| Compound | Space group | Case | Method | Remark | Result |
|---|---|---|---|---|---|
| two-layer pseudowollastonite (CaSiO3) | C2/c, No. 15 | conduction electrons | HSE06 + SOC | - | Seebeck coefficient at 300 K (doping 1e+18 per cm³) -397 μV/K; Seebeck coefficient at 300 K (doping 1e+19 per cm³) -207 μV/K; Seebeck coefficient at 300 K (doping 1e+20 per cm³) -65 μV/K |
| Sr(AsF6)F | P-1, No. 2 | conduction electrons | r2SCAN + SOC | - | Seebeck coefficient at 300 K (doping 1e+18 per cm³) -493 μV/K; Seebeck coefficient at 300 K (doping 1e+19 per cm³) -297 μV/K; Seebeck coefficient at 300 K (doping 1e+20 per cm³) -124 μV/K; Seebeck coefficient at 300 K (doping 1e+21 per cm³) -33 μV/K |
| ScTaO4 | C2/c | electrons | HSE06 + SOC | - | Seebeck coefficient at 300 K (doping 1e+18 per cm³) -610 μV/K; Seebeck coefficient at 300 K (doping 1e+19 per cm³) -413 μV/K; Seebeck coefficient at 300 K (doping 1e+20 per cm³) -223 μV/K; Seebeck coefficient at 300 K (doping 1e+21 per cm³) -91 μV/K |
| LiN3·H2O | P6_3/mcm, No. 193 | conduction electrons | HSE06 + SOC | - | Seebeck coefficient at 300 K (doping 1e+18 per cm³) -546 μV/K; Seebeck coefficient at 300 K (doping 1e+19 per cm³) -350 μV/K; Seebeck coefficient at 300 K (doping 1e+20 per cm³) -170 μV/K; Seebeck coefficient at 300 K (doping 1e+21 per cm³) -51 μV/K |
| Zr3Ni4Bi2Sb2 | I-42m, No. 121 | positive charge carriers (holes) | r2SCAN + SOC | The undoped crystal's own electrons and holes change the coefficient by 10 μV/K or more up to 10¹⁸ per cm³ at 600 K and up to 10¹⁹ at 900 K, and the second set's often at heavier doping and lower temperature too. Those values, of which some even have their sign reversed, hang on the gap, and on giving electrons and holes the same relaxation time. HSE06 gives these bands a gap of 0.59 eV | Seebeck coefficient at 300 K (doping 1e+18 per cm³) 542 μV/K; Seebeck coefficient at 300 K (doping 1e+19 per cm³) 344 μV/K; Seebeck coefficient at 300 K (doping 1e+20 per cm³) 149 μV/K; Seebeck coefficient at 300 K (doping 1e+21 per cm³) 39 μV/K |
| GeNb2O6 | Cc, No. 9 | conduction electrons | HSE06 + SOC | - | Seebeck coefficient at 300 K (doping 1e+18 per cm³) -704 μV/K; Seebeck coefficient at 300 K (doping 1e+19 per cm³) -505 μV/K; Seebeck coefficient at 300 K (doping 1e+20 per cm³) -310 μV/K; Seebeck coefficient at 300 K (doping 1e+21 per cm³) -127 μV/K |
| AgAl(SO4)2 | C2/m | holes | HSE06 + SOC | - | Seebeck coefficient at 300 K (doping 1e+18 per cm³) 744 μV/K; Seebeck coefficient at 300 K (doping 1e+19 per cm³) 546 μV/K; Seebeck coefficient at 300 K (doping 1e+20 per cm³) 348 μV/K; Seebeck coefficient at 300 K (doping 1e+21 per cm³) 156 μV/K |
| (UO2)2(C2O4)(OH)2·2H2O | P-1, No. 2 | positive charge carriers (holes) | r2SCAN + SOC | - | Seebeck coefficient at 300 K (doping 1e+18 per cm³) 696 μV/K; Seebeck coefficient at 300 K (doping 1e+19 per cm³) 498 μV/K; Seebeck coefficient at 300 K (doping 1e+20 per cm³) 302 μV/K; Seebeck coefficient at 300 K (doping 1e+21 per cm³) 119 μV/K |